{"compound": "Ni₃Ca₂O₈", "space_group": "No. 12", "method": "r2SCAN+U+rVV10", "mass density [g/cm^3]": 4.49, "E_compound − E_competing phases [meV atom⁻¹]": 35}
{"compound": "Mo₂RuTe₄", "space_group": "No. 2", "method": "r2SCAN+rVV10", "mass density [g/cm^3]": 7.54, "E_compound − E_competing phases [meV atom⁻¹]": -31, "cohesive energy (E_coh) [eV atom⁻¹]": 4.43}
{"compound": "Be₂LaN₂", "space_group": "No. 140", "method": "r2SCAN+rVV10", "mass density [g/cm^3]": 5.21, "E_compound − E_competing phases [meV atom⁻¹]": 31, "cohesive energy (E_coh) [eV atom⁻¹]": 5.59, "DOS at the Fermi level [per eV per atom]": 0.22}
{"compound": "Ti₃Sc₄O₁₂", "space_group": "No. 160", "method": "DFT (r2SCAN)", "mass density [g/cm^3]": 3.76, "E_compound − E_competing phases [meV atom⁻¹]": 126, "cohesive energy (E_coh) [eV atom⁻¹]": 6.85}
{"compound": "GaGeSiP", "space_group": "No. 160", "method": "DFT (r2SCAN)", "mass density [g/cm^3]": 4.00, "E_compound − E_competing phases [meV atom⁻¹]": 64, "cohesive energy (E_coh) [eV atom⁻¹]": 3.89}
{"compound": "(PH4)Cl·3HF", "space_group": "P1", "method": "r2SCAN+rVV10", "mass density [g/cm^3]": 1.67, "E_compound − E_competing phases [meV atom⁻¹]": 18, "cohesive energy (E_coh) [eV atom⁻¹]": 2.97}
{"compound": "MoRh₂O₆", "space_group": "No. 136", "method": "r2SCAN+U", "mass density [g/cm^3]": 6.85, "E_compound − E_competing phases [meV atom⁻¹]": -36, "DOS at the Fermi level [per eV per atom]": 0.18}
{"compound": "BiCu4Ti2TaO12", "space_group": "P1", "method": "r2SCAN+U", "mass density [g/cm^3]": 7.20, "E_compound − E_competing phases [meV atom⁻¹]": 64}
{"compound": "AuCuDy₂Sr₂Te₃Se₃", "space_group": "No. 11", "method": "r2SCAN+rVV10", "mass density [g/cm^3]": 7.04, "E_compound − E_competing phases [meV atom⁻¹]": 37}
{"compound": "InAuZn₂Te₄", "space_group": "No. 7", "method": "r2SCAN+rVV10", "mass density [g/cm^3]": 6.53, "E_compound − E_competing phases [meV atom⁻¹]": 42, "cohesive energy (E_coh) [eV atom⁻¹]": 2.86}
{"compound": "Rb2Nb3W3O14F4", "space_group": "Pmm2", "method": "optB86b-vdW", "mass density [g/cm^3]": 5.65, "E_compound − E_competing phases [meV atom⁻¹]": 35, "DOS at the Fermi level [per eV per atom]": 0.22}
{"compound": "Au₂MgO₄", "space_group": "No. 88", "method": "DFT (r2SCAN)", "mass density [g/cm^3]": 9.66, "E_compound − E_competing phases [meV atom⁻¹]": -17, "cohesive energy (E_coh) [eV atom⁻¹]": 3.81}
{"compound": "As2SeS2", "space_group": "P21/c", "method": "r2SCAN+rVV10", "mass density [g/cm^3]": 4.00, "E_compound − E_competing phases [meV atom⁻¹]": -8, "cohesive energy (E_coh) [eV atom⁻¹]": 3.17}
{"compound": "Ni3Sn-type InTi₃", "method": "DFT (PBEsol)", "mass density [g/cm^3]": 6.15, "E_compound − E_competing phases [meV atom⁻¹]": -26, "DOS at the Fermi level [per eV per atom]": 0.76}
{"compound": "Ni₇LuO₁₂", "space_group": "No. 204", "method": "DFT (r2SCAN)", "mass density [g/cm^3]": 7.12, "cohesive energy (E_coh) [eV atom⁻¹]": 4.92, "DOS at the Fermi level [per eV per atom]": 0.19}
{"compound": "Zr₉N₈", "space_group": "No. 139", "method": "DFT (r2SCAN)", "mass density [g/cm^3]": 7.13, "cohesive energy (E_coh) [eV atom⁻¹]": 7.10, "DOS at the Fermi level [per eV per atom]": 0.409}
{"compound": "CaB₂C₁₄", "space_group": "No. 44", "method": "DFT (r2SCAN)", "mass density [g/cm^3]": 1.98, "E_compound − E_competing phases [meV atom⁻¹]": 57, "cohesive energy (E_coh) [eV atom⁻¹]": 7.20}
{"compound": "Rh₂GaFe₂LiO₈", "space_group": "No. 96", "method": "r2SCAN+U", "mass density [g/cm^3]": 5.92, "E_compound − E_competing phases [meV atom⁻¹]": 15}
{"compound": "rhombohedral aluminum fluoride", "method": "DFT (r2SCAN)", "mass density [g/cm^3]": 3.25, "E_compound − E_competing phases [meV atom⁻¹]": -3852, "cohesive energy (E_coh) [eV atom⁻¹]": 5.42, "measured": "density = 3.1 g/cm³ (trigonal), cohesive energy = 2067.5 kJ/mol (298.15 K, enthalpy of atomisation at 298 K)"}
{"compound": "LiCdAl3P4", "space_group": "P-4m2", "method": "r2SCAN+rVV10", "mass density [g/cm^3]": 3.05, "E_compound − E_competing phases [meV atom⁻¹]": 64, "cohesive energy (E_coh) [eV atom⁻¹]": 3.76}
{"compound": "Al₂Ga₆Ni₉Mg₂", "space_group": "No. 166", "method": "DFT (r2SCAN)", "mass density [g/cm^3]": 6.91, "E_compound − E_competing phases [meV atom⁻¹]": 39, "cohesive energy (E_coh) [eV atom⁻¹]": 4.06, "DOS at the Fermi level [per eV per atom]": 0.39}
{"compound": "LiMoO3", "space_group": "Cc", "method": "r2SCAN+U", "mass density [g/cm^3]": 4.90, "E_compound − E_competing phases [meV atom⁻¹]": 91}
{"compound": "ordered ZnHf₀.₅Ti₀.₅N₂", "space_group": "No. 156", "method": "DFT (r2SCAN)", "mass density [g/cm^3]": 7.56, "cohesive energy (E_coh) [eV atom⁻¹]": 5.21}
{"compound": "V₂SiSe₄", "space_group": "No. 62", "method": "DFT (r2SCAN)", "mass density [g/cm^3]": 4.87, "E_compound − E_competing phases [meV atom⁻¹]": 5, "cohesive energy (E_coh) [eV atom⁻¹]": 4.29}
{"compound": "Sr₄Ba₂Ge₃N₄", "space_group": "No. 68", "method": "DFT (r2SCAN)", "mass density [g/cm^3]": 4.49, "E_compound − E_competing phases [meV atom⁻¹]": 57, "cohesive energy (E_coh) [eV atom⁻¹]": 3.95, "DOS at the Fermi level [per eV per atom]": 0.26}
{"compound": "GeSi", "space_group": "P21", "method": "DFT (r2SCAN)", "mass density [g/cm^3]": 3.91, "E_compound − E_competing phases [meV atom⁻¹]": 8, "cohesive energy (E_coh) [eV atom⁻¹]": 4.27}
{"compound": "Ti₁₀O₁₃N₃", "space_group": "No. 8", "method": "DFT (r2SCAN)", "mass density [g/cm^3]": 4.36, "E_compound − E_competing phases [meV atom⁻¹]": 39, "cohesive energy (E_coh) [eV atom⁻¹]": 6.72, "DOS at the Fermi level [per eV per atom]": 0.26}
{"compound": "V₃C₂H", "space_group": "No. 166", "method": "DFT (PBEsol)", "mass density [g/cm^3]": 5.88, "DOS at the Fermi level [per eV per atom]": 0.65}
{"compound": "Hf₃Ba₃Si₂O₁₃", "space_group": "No. 189", "method": "DFT (r2SCAN)", "mass density [g/cm^3]": 6.64, "E_compound − E_competing phases [meV atom⁻¹]": 33, "cohesive energy (E_coh) [eV atom⁻¹]": 6.87}
{"compound": "Bi₃SmO₆", "space_group": "No. 146", "method": "DFT (r2SCAN)", "mass density [g/cm^3]": 8.94, "E_compound − E_competing phases [meV atom⁻¹]": 54}
{"compound": "KBa2CrMo2O9", "space_group": "P-3m1", "method": "DFT (r2SCAN)", "mass density [g/cm^3]": 6.19, "cohesive energy (E_coh) [eV atom⁻¹]": 5.58, "DOS at the Fermi level [per eV per atom]": 0.121}
{"compound": "Ga₂TlRbTe₃", "space_group": "No. 12", "method": "r2SCAN+rVV10", "mass density [g/cm^3]": 5.66, "E_compound − E_competing phases [meV atom⁻¹]": 14, "cohesive energy (E_coh) [eV atom⁻¹]": 3.00}